surface-bound atomic fluorine on molybdenum (100), fluorine coverage of 1.3 nm⁻², most stable position by BEEF-vdW on rescaled rev-vdW-DF2 geometries (remark: the same calculation in rev-vdW-DF2 missed its lab check on pure metals) => F adsorption energy relative to gas-phase HF − ½ H2, negative when exothermic -1.66 eV